When orthorhombic Pt$_8$Nb$_3$Ta [Immm, no. 71] is calculated with DFT-HSE06, the energy of formation is -0.87 eV/atom.
When monoclinic C$_4$H$_4$N$_8$O$_2$ [P2$_1$/c, no. 14] (at 4.5 GPa) is calculated with r²SCAN+D3(BJ), the lowest optical phonon at the zone centre (negative if imaginary) is 73.43 cm⁻¹.